beta-palladium monohydride | derived from PBEsol and from the RPA on formation and cohesion (on PBE's orbitals) | RPA correction to the formation energy 0.16 eV per atom
tetragonal NbBe12 (I4/mmm) | derived from r²SCAN and from the RPA on formation and cohesion (on PBE's orbitals) | RPA correction to the formation energy 0.01 eV per atom
rock salt zirconium monocarbide | derived from r²SCAN and from the RPA on formation and cohesion (on PBE's orbitals) | RPA correction to the formation energy -0.01 eV per atom
cubic magnesium iron hexahydride (Fm-3m) | derived from PBEsol and from the RPA on formation and cohesion (on PBE's orbitals) | RPA correction to the formation energy 0.10 eV per atom